At the ωB97M-V/SMD//B3LYP-D4 level, acid hydrolysis of the Zr–O bond in the ZrO2 cluster model Zr(OH)3-OZr(OH)3 by aqueous H3O⁺ (6 additional explicit water molecules, 1 M etchant, hydrolysis) (remark: this method missed its lab check; includes the metal's uptake of water; the metal may hold too few waters; forms with a further bridge, which can be much lower, were left out) shows a free energy of the pre-reaction complex with respect to the isolated reactants at 25 °C of -138.9 kJ mol⁻¹, a Gibbs energy of the transition state relative to the separated reactants (Zr-O forms and Zr-O breaks, 25 °C) of -75.7 kJ/mol and a ΔG of the product complex vs. separated reactants (25 °C) of -108.3 kJ mol⁻¹.